Calculated properties

elemental silicon, Tc in an interstitial position, overall spin moment 1 μB when the defect charge is 0, 2 μB when it is -1 | HISS (remark: such values missed their lab check) | reorganisation energy λ for q = 0, starting at the q = -1 equilibrium geometry 0.02 eV | Huang–Rhys factor in charge state 0, starting from the geometry of charge state -1 0.65 | ħω_eff, charge state q = 0, along the 0/-1 configuration coordinate 29 meV | reorganisation energy λ for q = -1, starting at the q = 0 equilibrium geometry 0.02 eV | Huang–Rhys factor in charge state -1, starting from the geometry of charge state 0 0.65 | ħω_eff, charge state q = -1, along the 0/-1 configuration coordinate 29 meV
In-Zn-O in the amorphous phase (In:Zn at. ratio 1:2), In atom (with a share of the trapped electrons; neighbours O at 2.10, 2.15, 2.25 and 2.30 Å; nearest metal In at 2.84 Å; 1.83 Å from the defect) at an O vacancy (charge 0; the missing O was bonded to 4 In; nearest metals In at 1.7 Å, In at 1.8 Å, In at 2.5 Å, Zn at 2.9 Å and In at 2.9 Å) | HSE06 on r2SCAN geometries (remark: such values missed their lab check, which had only other elements; a learned potential made the glass; includes a lasting rearrangement of the glass) | quadrupole coupling constant C_Q of ¹¹⁵In 310 MHz | quadrupolar asymmetry 0.20
thermal ALD of MoSi2 on Si-terminated tetragonal MoSi2(112) using MoO2Br2, SiCl4 and H2 in sequence, doses: 10 Pa for 2 s then 100 Pa for 10 s then 100 Pa for 10 s, with 5 s purges | a mean-field microkinetic model on rev-vdW-DF2 (worse than guessing on published processes) (remark: this model missed its lab check; some by-products' volatility is assumed; saturation is unsure, as dense layers rebuild the surface; no growth of MoSi2, with solid SiO2 favoured; that may be false, as this functional puts deposition too far uphill) | net Mo GPC at 100 °C 0.00 atoms/nm² | net Si GPC at 100 °C 0.00 atoms/nm² | net Mo GPC at 200 °C 0.00 atoms/nm² | net Si GPC at 200 °C 0.00 atoms/nm²
clean C54-TiSi2(001) slab, surface Ti atom (bonded to 5 Si, and to O of the adsorbate; level with the adsorbate-free surface's top heavy atom) beside reacted O2 (split into 2 × O (on Si and Ti)), coverage 0.64 × 10¹⁴ cm⁻² | r2SCAN ΔSCF on r2SCAN+rVV10 geometries (remark: its lab check passed, but had no case like this; the thin slab distorts; the surface is metastable, as it has a lower form; other products may be lower) | ΔEB(Ti 2p3/2) relative to the substrate line 0.99 eV | Ti 2p3/2 initial-state shift vs. the substrate line 1.17 eV | screening component of the substrate-referenced titanium 2p3/2 binding-energy shift -0.18 eV
iridium | rev-vdW-DF2 | nearest-neighbor Ir-Ir distance 2.729 angstrom
zircon-type hafnium(IV) silicate, vacancy on the Hf sublattice complexed with a vacancy on the O sublattice, charge -2, atom: O with 2 Si at 1.65 to 1.76 Å and 1 Hf at 2.31 Å, 4.2 Å from the defect | PBEsol ΔSCF on r2SCAN geometries (remark: such values missed their lab check) | O 1s binding energy shift with respect to the pristine bulk 0.86 eV
dicobalt hexacarbonyl tert-butylacetylene adsorbed on Ru(0001), with a quarter layer of O in hcp hollows (2×2), associative (non-dissociative) adsorption at 0.57 nm⁻² | r2SCAN+rVV10 (remark: partly dissociated, with a bond stretched by over 18%; at best metastable, as a reacted form is lower in r2SCAN+rVV10; a bond of the surface opens) | E_def,surf 3.44 eV | adsorbate contribution to the deformation energy 7.57 eV | ΔE_int of the deformed adsorbate and slab -14.83 eV | ΔEc,nl on adsorption (nonlocal dispersion term) -1.69 eV
a-Si3N4 with 4.3 NH2/nm² and 4.3 NH/nm², dicarbonyl(cyclopentadienyl)(ethyl)ruthenium adsorbed on a full inhibitor layer of acetylacetone (enol) (bound by Hacac + NH2* → C5H7O2* + NH3; 3.4 per nm²), lateral cell area: 1.16 nm² | rev-vdW-DF2//r2SCAN+rVV10 (remark: not checked against measurements; one patch of a glass that a learned potential made; the slab has a lower form) | E_ads of the molecule (negative = bound) -0.58 eV
initially clean amorphous HfO2 after adsorption of 5.0 HCl/nm², lateral cell area of 1.20 nm² | r2SCAN+rVV10 (remark: a rebuilt layer, which a real surface needn't reach; one patch of a glass that a learned potential made) | mean Bader charge per added hydrogen atom bonded to 1 O 0.62 e | mean H-O bond length for added H bonded to 1 O 0.975 angstrom
hydroxylated monoclinic ZrO2(-111), with 4.5 bridging OH per nm², tetrakis(dimethylamido)hafnium adsorbed on a full inhibitor layer of ethanol (bound by EtOH + OH* → C2H5O* + H2O; 4.5 per nm²), 1.33 nm² cell | optB88-vdW//r2SCAN+rVV10 (remark: not checked against measurements) | E_ads of the molecule (negative = bound) -0.84 eV
CuAu-ordered Ga0.5Al0.5As, P-on-Ga substitution, chemically ordered alloy | r2SCAN meta-GGA | unpaired-spin count for q = +2 0.0 | unpaired-spin count for q = +1 1 | unpaired-spin count for q = 0 0.0 | unpaired-spin count for q = -1 1 | local magnetic moment on the P atom in charge state +1, within its PAW sphere 0.10 μB | local magnetic moment on the P atom in charge state -1, within its PAW sphere 0.19 μB
perovskite-type SrSnO3, 0% biaxial strain in the (001) film plane, Pnma symmetry, axes of the pseudocubic cell with a ≤ b | DFT-LDA (remark: not checked against measurements) | a-axis length 4.006 angstrom | lattice parameter b 4.006 angstrom | length of lattice vector c 4.007 angstrom | cell volume per formula unit 64.31 Å3 | average cation–anion–cation bond angle between linked octahedra 155.6 degrees | maximum deviation of the cell angles from 90° 0.3 degrees